Simulation summary

At the SevenNet-0 (machine-learned potential) level, ordered Fe3Ga0.5In0.5 in P4/mmm shows a Hill-averaged shear modulus G_H of 56.56 GPa, an isotropic Young's modulus in the Voigt–Reuss–Hill (VRH) scheme of 153.2 GPa, a c11 of 218.9 GPa, a c12 of 149.9 GPa, a c13 of 154.9 GPa and a c33 of 222.1 GPa.

According to LAK, YGa3 in Pm-3m (-2% biaxial strain parallel to (001)) has a density of electronic states g(E) within roughly 0.2 eV on either side of the Fermi level of 0.391 states/eV per atom and an average band velocity magnitude at E_F of 7.404 10⁵ m/s.